a-InGaZnO4 model prepared by cooling at 3 K/ps, Ga atom (bonded to 5 O; 3.58 Å from the defect) at an O vacancy (charge 0; the missing O was bonded to 3 In; nearest metals In at 1.7 Å, In at 2.1 Å, In at 2.4 Å, Ga at 2.9 Å and Ga at 3.5 Å) | HSE06 on r2SCAN geometries (remark: such values missed their lab check; a learned potential made the glass; the sign means little, as η is near 1) | C_Q(⁷¹Ga) 7.6 MHz
step in which adsorbed N2H4 and adsorbed F react to give adsorbed NH2NH and adsorbed HF on Mo(321) | rev-vdW-DF2 (remark: this method missed its lab check) | barrier height from the separately adsorbed reactants 1.33 eV
Rh (rhodium) (Fm-3m, #225), free-standing (100) nanofilm (thickness 0.76 nm), thickness: 4 atomic layers, top-side adsorbate: ordered N at 6.9 atoms/nm², temperature: 300 K, transport direction: [001] | DFT (r2SCAN) (remark: not checked against measurements) | ballistic Landauer conductance per width 13.3 G₀/nm | ballistic electrical conductance divided by cross-section area 1.36 ×10¹⁵ S/m² | Sharvin conductance per unit area relative to the bulk value 0.571 | (σ/τ)/(σ/τ)_bulk at equal constant τ 0.339
amorphous SiO2 with 4.1 OH/nm², reaction OH* + OctPO3H2 → C8H18O3P* + H2O (OctPO3H2 = octylphosphonic acid), 10 Pa gas pressure, 2.90 nm² cell | transition-state theory on r2SCAN+rVV10 (remark: this method missed its lab check on sticking probabilities; one patch of a glass that a learned potential made; the slab has a lower form; with estimated vibrations) | lg(r_net / s⁻¹) per site, competing pathways excluded, T = 150 °C 1.3 | lg(r_net / s⁻¹) per site, competing pathways excluded, T = 250 °C 2.6 | lg(r_net / s⁻¹) per site, competing pathways excluded, T = 350 °C 1.4 | lg(r_net / s⁻¹) per site, competing pathways excluded, T = 450 °C 0.5
bare C54-TiSi2(001), C atom (in C2H6Ga; bonded to 3 H and Ga, and to Ti of the surface; one of 2 alike) of reacted GaMe3 (split into C2H6Ga (on Si and Ti) and CH3 (on Si and Ti)), coverage 0.64 per nm² | RPBE ΔSCF on r2SCAN+rVV10 geometries (remark: its lab check passed, but had no case like this; the thin slab distorts; the surface is metastable, as it has a lower form; other products may be lower) | C 1s binding energy (referenced to the Fermi level, calibrated to one measured line) 284.45 eV
bare Ir(111), surface Ir atom (bonded to H and 9 Ir, and to B of the adsorbate; 0.1 Å above the adsorbate-free surface's top heavy atom; one of 3 alike) beside intact adsorbed BH3, coverage 0.98 per nm² | r2SCAN on r2SCAN+rVV10 geometries (remark: at best metastable, as a reacted form is lower) | ground-state Bader charge of Ir -0.05 e | Bader charge on Ir in the core-hole state, including the charge of the hole -0.20 e
Nb (niobium) (Im-3m, #229), free-standing (100) nanofilm (thickness 0.66 nm), 4 ML, T = 300 K, I ∥ [001] | PBEsol on rescaled r2SCAN geometries (remark: not checked against measurements; functionals differ widely on its moments) | ballistic Landauer conductance per width 11.0 G₀/nm | ballistic electrical conductance divided by cross-section area 1.30 ×10¹⁵ S/m² | Sharvin conductance per unit area relative to the bulk value 0.659 | (σ/τ)/(σ/τ)_bulk at equal constant τ 0.380 | G↑/(G↑ + G↓) in the ballistic limit (↑ = majority spin) 50 %
indium zinc oxide (amorphous, 1 In per 3 Zn), 81 O atoms, defect-free, melt-quenched sample 1 | LAK on r2SCAN geometries (remark: such values missed their lab check; a learned potential made the glass) | average magnitude of the ¹⁷O quadrupole coupling constant C_Q over all O atoms 2.44 MHz | average magnitude of C_Q(¹⁷O) for the 7 O atoms bonded to 3 metals 3.51 MHz | average magnitude of C_Q(¹⁷O) for the 73 O atoms bonded to 4 metals 2.35 MHz
amorphous In-Ga-Zn-O (In:Ga:Zn = 2:2:1), O atom (bonded to 3 In and 1 Ga at 1.84 to 2.57 Å), defect-free, melt-quenched sample 1 | DFT (r2SCAN) (remark: such values missed their lab check; a learned potential made the glass) | ¹⁷O C_Q 4.07 MHz | η (EFG) 0.24
4H-silicon carbide, Cr substitutional on Si (Cr_Si), 4H polytype, charge -2, spin 2, on the quasi-cubic site of Si, about C3v symmetry, nucleus: Si with 4 C at 1.83 to 1.91 Å, 3.07 Å from the atom with the most spin, mean of 3 alike | hybrid DFT (HSE06) | atomic spin population (Voronoi partitioning) 0.008 electrons | integrated s spin density inside the atomic PAW sphere 0.002 electrons | net p-electron spin within the atom's projector augmented-wave sphere 0.003 electrons
Ti(C2H5)(CH3)Cl2 adsorbed on an aluminum-terminated γ-TiAl(110) slab | optB88-vdW//rev-vdW-DF2 (remark: the same calculation in rev-vdW-DF2 missed its lab check) | ΔE_f [Ti(s), CH4(g), HCl(g), H2(g) reference] -2.80 eV
gallium zinc oxide (amorphous, 1 Ga per 5 Zn), O atom (bonded to 1 Ga and 3 Zn; 3.12 Å from the defect) at interstitial H (charge -1; as H on metal; nearest metals Zn at 1.6 Å, Zn at 1.7 Å, Zn at 2.2 Å, Zn at 2.8 Å and Zn at 3.2 Å) | DFT (r2SCAN) (remark: not checked against measurements; a learned potential made the glass; usually not the lowest form at this charge; includes a lasting rearrangement of the glass; without the cell's charged background, about 0.2 eV higher per unit of positive charge; with the core hole its sign may differ) | initial-state ΔBE(O 1s) vs. the O mean in the defect-free film 0.00 eV | defect-induced initial-state shift in the O 1s binding energy of the same atom -0.06 eV
CHCCHCO/Ru(10-11) | RPBE//rev-vdW-DF2 (remark: the same calculation in rev-vdW-DF2 missed its lab check) | adsorption energy E_ads (negative = bound) -3.59 eV | reaction energy to form it from the gases CH4, H2O and H2 5.22 eV
the reaction MoOCl4* → MoCl4* + O* on Si-terminated tetragonal MoSi2(112) precovered with 12.1 O per nm², 1.24 nm² cell | RPBE//rev-vdW-DF2 (remark: the surface itself rearranges; an adsorbed state may be short-lived; it may split as it lands; the layer has a lower arrangement that the search missed; the barrier may be too high, as the path starts above the reactants' lowest state; may include a further rebuilding of the surface) | transition-state energy relative to the adsorbed reactant 2.27 eV
gaseous GaMe(PH3), name: methyl(phosphine)gallium | ωB97M-V without VV10//ωB97X-D3(BJ) (remark: not checked against measurements) | average static electronic dipole polarizability 13.1 Å3
isolated Ga⁰–Cs⁰ atom pair, lowest state found, impact parameter b = 0, vs. E_cm | scalar-relativistic MP2 (remark: not checked against measurements) | turning-point distance for a collision energy of 1000 eV 0.659 Å | turning-point distance for a collision energy of 3000 eV 0.4668 Å
bare TiN(100), H2O adsorbed on a full inhibitor layer of ethanol (bound by EtOH → C2H5O* + ½ H2; 6.7 per nm²), 1.78 nm² cell | rev-vdW-DF2//r2SCAN+rVV10 (remark: r2SCAN+rVV10 missed its lab check on layers' densities and losses; the reference surface relaxed to a lower form) | energy of molecular adsorption, with negative values meaning bound -0.91 eV
beta-silicon nitride (P63/m, #176), Au substitutional on Si (Au_Si), charge +1, spin 1, about C1 symmetry, nucleus: Si with 4 N at 1.69 to 1.77 Å, 3.3 Å from the atom with the most spin | DD-PBE0 on HSE06 geometries | atomic spin population (Voronoi partitioning) 0.009 electrons
H/Si(111) (1 ML, on-top sites), ordered monolayer of the alkene C13H26 (Si-H* + R-CH=CH2 → Si-CH2CH2R*, R = undecyl), 5.21 molecules per square nanometre, with 2 in the computational cell | optB88-vdW on rev-vdW-DF2 geometries (remark: this kind of calculation missed its lab check; such changes were mostly too negative) | coating-induced work function change Δφ from the vacuum level shift under flat-band conditions -0.82 eV
gaseous CH3, name: methyl radical | PBE0-D3(BJ)//ωB97X-D3(BJ) (remark: this method's mean absolute error is over its lab check's limit) | electron affinity E(optimized neutral) − E(optimized anion) -0.07 eV
Au (gold) (Fm-3m, #225), free-standing (111) nanofilm (thickness 0.95 nm), 4 ML thick | PBEsol on rescaled r2SCAN geometries (remark: this method missed its lab check on elements' work functions) | work function 5.30 eV
gaseous B(NMe2)⁺, doublet, cation of: (dimethylamido)boron | ωB97X-D3(BJ) | ZPE correction 2.310 eV
SiFClBr + Cl channel of gas-phase SiFCl2Br dissociation | ωB97M-V//ωB97X-D3(BJ) (remark: not checked against measurements) | bond dissociation energy (BDE) at 0 K 4.81 eV
amorphous HfO2 with 6.7 OH/nm², reaction MoO2Cl2 → MoO2Cl* + Cl* at a full inhibitor layer of trimethoxy(propyl)silane (bound by Si(nPr)(OMe)3 + H* → SiC5H13O2* + CH4O; 2.5 per nm²), 1.19 nm² surface unit cell | optB88-vdW//r2SCAN+rVV10 (remark: not checked against measurements; from a constrained structure, not a true saddle; one patch of a glass that a learned potential made; the top may be a constrained point on the way into the layer) | apparent barrier (transition state vs. separated reactants) -0.18 eV | increase in TS energy caused by the inhibitor, relative to the uninhibited surface, each at its best site 1.34 eV
reaction H2O* + Cl* → HCl* + OH* on Si-terminated TaSi2(10-12) | harmonic transition-state theory on r2SCAN+rVV10//rev-vdW-DF2 (remark: the same calculation in rev-vdW-DF2 missed its lab check on barriers) | log10 of the forward reaction rate per site in s⁻¹ at unit coverages and 200 °C 6.4 | log10 of the forward reaction rate per site in s⁻¹ at unit coverages and 300 °C 7.4 | log10 of the forward reaction rate per site in s⁻¹ at unit coverages and 400 °C 8.1 | lg(k_rev/s⁻¹) at 300 °C, site-normalised, unit coverages 10.2
indium gallium oxide (amorphous, 2 In per 1 Ga), H atom (neighbours In at 1.90 Å (which has 5 O), In at 2.18 Å (5 O), In at 2.43 Å (5 O); nearest O at 2.76 and 2.77 Å) at an O vacancy holding two H (charge +2; as one H on metal and a hydroxyl; the missing O was bonded to 4 In; nearest metals In at 2.1 Å, In at 2.2 Å, In at 2.3 Å, In at 2.6 Å and In at 3.6 Å) | DFT (r2SCAN) (remark: such values missed their lab check, which had only other elements; a learned potential made the glass) | ²H C_Q 0.039 MHz | η (EFG) 0.40
Hf0.5Zr0.5O2 in the tetragonal P42/nmc structure with Gd replacing 12.5% of the cations, charge-balanced by vacancies on 3.12% of the O sites, epitaxially strained to the (111) plane of the polar phase at 0% biaxial strain, in its own lowest-energy orientation, single Hf14Zr14Gd4O62 SQS | DFT (LDA) (remark: not checked against measurements; the tetragonal cell is distorted, and is tetragonal only on average; nearer to cubic than to tetragonal) | shortest axis of the pseudocubic unit cell 5.085 Å | pseudocubic lattice parameter b_pc, with a_pc ≤ b_pc ≤ c_pc 5.088 Å | longest pseudocubic lattice parameter 5.105 Å
aqueous cleavage of the Ge-Cl bond of Ge(OH)3-Cl by HF with H3O⁺, reactants plus 3 explicit H2O, preformed etchant complex conc. 1 M, associative mechanism | ωB97M-V/C-PCM//B3LYP-D4 (remark: this method missed its lab check; the change with temperature is unreliable) | log10 of the pseudo-first-order Eyring rate constant per bond in s⁻¹ at 80 °C and 1 mol/L preassociated etchant 2.0
gaseous Rh(allyl)(CO)2⁺, doublet, cation of: (allyl)dicarbonylrhodium | ωB97X-D3(BJ) | shortest centre–ligand Rh–C bond distance 2.013 Å | max. central atom-ligand distance d(Rh-C) 2.184 Å | bond angle ∠(C–Rh–C) 100 ° | C-Rh-allyl angle 130 degrees
gaseous Fe(CO)2(N2), name: dicarbonyl(dinitrogen)iron | ωB97M-V//ωB97X-D3(BJ) (remark: not checked against measurements; a ground state's spin is unsure; spin-contaminated) | electron affinity E(optimized neutral) − E(optimized anion) 0.99 eV
gaseous C2H, name: ethynyl radical | PBE0-D3(BJ)//ωB97X-D3(BJ) (remark: not checked against measurements) | vertical ionization energy 11.54 eV | vertical electron affinity 2.84 eV | vertical detachment energy of the anion 2.99 eV
aqueous conversion of [CrO2(O2)(OH)]⁻ (roughly trigonal bipyramidal, singlet, ligand bound by 2 O) to [CrO3(HO2)]⁻ (tetrahedral, singlet, ligand bound by 1 O, protonated at O), balanced by liquid water; ligand, in any protonation state: peroxide | r2SCAN-D4/SMD//B3LYP-D4 with no outer waters (remark: not checked against measurements) | ΔG° at 25 °C 11.5 kJ/mol